Computed values

1. CoNiCuAl in F-43m: r2SCAN magnetic moment 0.00 μB/atom
2. monoclinic potassium lithium strontium fluoride K₂Li₂SrF₇ in C2/m: r2SCAN magnetic moment 0.08 μB/atom
3. Pd12CuAg3 in P4/mmm: r2SCAN magnetic moment 0.12 μB/atom
4. trigonal barium copper platinum oxide Ba₂CuPtO₆ in P3̄m1: r2SCAN+U magnetic moment 0.15 μB/atom